{"formula": "gaseous RhOCl2⁻", "case": "triplet, anion of: dichlorooxorhodium", "xc": "PBE0-D3(BJ)//ωB97X-D3(BJ)", "remark": "the singlet is spin-contaminated, so the true gap is probably about twice this", "singlet energy relative to the triplet (without ZPE) [eV]": 0.24}
{"formula": "SiH4 on Si-terminated tetragonal MoSi2(112) in the presence of preadsorbed fluorine (14.5 × 10¹⁴ atoms/cm²)", "case": "A = 1.24 nm²", "xc": "rev-vdW-DF2", "remark": "the surface itself rearranges; the layer has a lower arrangement that the search missed; may include a further rebuilding of the surface", "total net Bader charge summed over the adsorbate atoms [e]": 0.06, "work function shift upon adsorption [eV]": -0.44, "highest harmonic wavenumber of the adsorbate [cm^-1]": 2205}
{"formula": "Ru", "sg": "P63/mmc, No. 194", "case": "interstitial carbon at a coherent (10-12) twin boundary", "xc": "r2SCAN", "remark": "not checked against measurements", "defect–fault interaction energy at the energetically preferred fault site, negative if attractive [eV]": -0.854}
{"formula": "a free-standing (110) film of 4 cation layers cut from rutile (P42/mnm) GeO2", "case": "in-plane lattice relaxed, with areas as cut, bare", "xc": "r²SCAN+rVV10", "remark": "not checked against measurements", "mean Bader charge of the cations in cation layer 1, counted inward from the surface and averaged over the two faces [e]": 2.52, "mean Bader charge of the cations in cation layer 2, counted inward from the surface and averaged over the two faces [e]": 2.59}
{"formula": "Au2Lu5Te2", "sg": "Cmce, No. 64", "case": "crystal structure from r²SCAN, cell edges b, c, a in order of increasing length", "xc": "LAK", "remark": "without dispersion, so weakly bound layers or chains may lie too far apart", "Fermi velocity averaged over the Fermi surface [×10⁵ m/s]": 1.95}
{"formula": "gaseous RhF(NH2)", "case": "name: amidofluororhodium", "xc": "binary-encounter-Bethe (BEB) theory on Hartree-Fock orbitals with an ωB97M-V threshold", "remark": "not checked against measurements; its ionization threshold is unsure; Hartree-Fock's electronic state may differ from DFT's; a ground state's spin is unsure", "Maxwellian electron-impact ionization rate coefficient at T_e = 2 eV [m³/s]": 1.5e-16, "Maxwellian electron-impact ionization rate coefficient at T_e = 3 eV [m³/s]": 1.3e-15, "Maxwellian electron-impact ionization rate coefficient at T_e = 5 eV [m³/s]": 8.7e-15, "Maxwellian electron-impact ionization rate coefficient at T_e = 10 eV [m³/s]": 4.8e-14}
{"formula": "amorphous In-Ga-Zn oxide (In:Ga:Zn = 4:1:1)", "case": "O atom (bonded to 3 In and 1 Zn at 1.95 to 2.25 Å), defect-free, quenched sample 1", "xc": "HSE06 on r²SCAN geometries", "remark": "such values missed their lab check; a learned potential made the glass", "¹⁷O quadrupole coupling C_Q (eQV_zz/h) [MHz]": -1.96}
{"formula": "one He atom on free-standing monolayer 1H-MoS2 with two S vacancies, one in each face and as close as they can be", "xc": "transition-state theory on r²SCAN+rVV10", "remark": "not checked against measurements; bonds of the sheet break open; rough, by a factor of ten or more; no tunnelling", "log10(k/s⁻¹) for crossing the permeation barrier, per pore, from the gas at 1 bar and 25 °C": -62.3, "log10 of the pre-exponential factor in s⁻¹ for permeation per pore from the gas at 1 bar and 25 °C": 5.6, "log10(k/s⁻¹) for crossing the permeation barrier, per pore, from the gas at 1 bar and 400 °C": -23.9, "log10 of the pre-exponential factor in s⁻¹ for permeation per pore from the gas at 1 bar and 400 °C": 6.2}
{"formula": "clean (110) facet of Mo", "case": "reaction [C4H9S]* + MoCl5 → Cl* + [C4H9S]MoCl4* at a full inhibitor layer of butanethiol (bound by BuSH → C4H9S* + ½ H2; 5.9 per nm²), less one molecule per cell,, surface cell area 1.54 nm², p = 10 Pa", "xc": "transition-state theory on optB88-vdW//r²SCAN+rVV10", "remark": "not checked against measurements; from a constrained structure, not a true saddle; the top may be a constrained point on the way into the layer; with estimated vibrations", "log10 of the reactive sticking probability at 400 °C": 0.0}
{"formula": "amorphous Al2O3 with 7.2×10¹⁴ OH/cm²", "case": "reaction O-H* + GeCl4 → O-GeCl3* + HCl, supercell area of 1.11 nm²", "xc": "rev-vdW-DF2//r²SCAN+rVV10", "remark": "not checked against measurements; one patch of a glass that a learned potential made; the slab has a lower form", "reaction energy before product desorption, relative to the separated reactants [eV]": -0.65, "reaction energy including product desorption, relative to the separated reactants [eV]": -0.26, "E_des of the gaseous product [eV]": 0.39}
{"formula": "gaseous CrS2⁻", "case": "quartet, anion of: chromium disulfide", "xc": "ωB97X-D3(BJ)", "q_Hirshfeld(Cr) [e]": 0.23, "Hirshfeld partial charge on each sulfur atom [e]": -0.61, "Hirshfeld spin density on Cr": 3.55, "integrated spin density on each S atom (Hirshfeld partitioning)": -0.27}
{"formula": "amorphous SiO2 surface with Si-CH3 species at an areal density of 4.1 nm⁻²", "case": "C atom (in a molecule with no bond to the surface; bonded to N and 2 C) of intact adsorbed aniline, areal coverage of 0.69 per square nanometer", "xc": "HSE06 ΔSCF on r²SCAN+rVV10 geometries", "remark": "its lab check passed, but had no case like this; one small patch, and a learned potential made the glass", "E_B(C 1s) (adsorbate-free surface E_vac = 0, calibrated to one experimental line) [eV]": 290.16}